Calculated properties

Compound; Symmetry; Case; Theory; Density of states N(E) averaged over approximately E_F ± 0.2 eV [states/eV per atom]; Strain energy [meV/atom]; ⟨σ_∥⟩ (tension positive) [GPa]
Al4 Co1 Ru3; No. 139; +1.5% biaxial strain in (110), no Poisson relaxation; DFT (LDA); 0.675; 8.929; 7.020